compound & system & functional & remark & quadrupole coupling C_Q of ⁷¹Ga [MHz] \\
\hline
amorphous indium gallium oxide with an atomic In:Ga ratio of 1:5 & Ga atom (bonded to 4 O at 1.83 to 1.95 Å), pristine, quenched model 2 & r2SCAN with semicore states & such values missed their lab check; a learned potential made the glass & 23.5 \\
amorphous phase of In-Ga-Zn-O with 1:3:2 cation stoichiometry & Ga atom (bonded to 4 O; 3.85 Å from the defect) at an O vacancy holding one H (charge -1; as H on metal; the missing O was bonded to 2 Ga and 1 Zn; nearest metals Zn at 1.2 Å, Ga at 1.8 Å, Ga at 2.2 Å, Zn at 3.1 Å and Zn at 3.6 Å) & HSE06 on r2SCAN geometries & such values missed their lab check; a learned potential made the glass; metals trap two of the electrons, and in HSE06 such forms are almost never as stable as charge +1; includes a lasting rearrangement of the glass & -23.6 \\
amorphous InGaZnO4 of low density (4.75 g/cm³) & Ga atom (bonded to 5 O at 1.82 to 2.08 Å), defect-free, quenched sample 4 & LAK on r2SCAN geometries & such values missed their lab check; a learned potential made the glass & -18.7 \\
amorphous indium gallium oxide with an atomic In:Ga ratio of 1:1 & Ga atom (bonded to 5 O; 3.84 Å from the defect) at an O vacancy (charge +2; the missing O was bonded to 3 In and 1 Ga; nearest metals In at 2.2 Å, Ga at 2.3 Å, In at 2.5 Å, In at 2.6 Å and Ga at 3.8 Å) & HSE06 on r2SCAN geometries & such values missed their lab check; a learned potential made the glass & 23.2 \\